[HSE06 hybrid DFT] InZnAgSe3 in No. 8, Zn-on-Ag antisite defect: (+/0) CTL above the VBM = 0.94 eV, (+/0) CTL below the CBM = 0.01 eV